| Crystal | System | Functional | Remark | Activation energy from the adsorbed reactant [eV] | Ea,rev (from separately adsorbed products) [eV] | Energy of the activated complex relative to the reactant in the gas phase [eV] |
|---|---|---|---|---|---|---|
| the reaction H2* → 2 H* on Al/Ir-terminated IrAl(110) precovered with 8.8 CH3 per nm² | 1.02 nm² cell | RPBE//rev-vdW-DF2 | the barrier may be too low, as DFT didn't follow the whole path | 1.69 | 2.05 | 1.70 |